r2SCAN gives a neutral V_Cr center in orthorhombic CrB (24-atom simulation cell) an electronic DOS in a window of about ±0.4 eV centered on the Fermi energy of 0.579 states/eV per atom.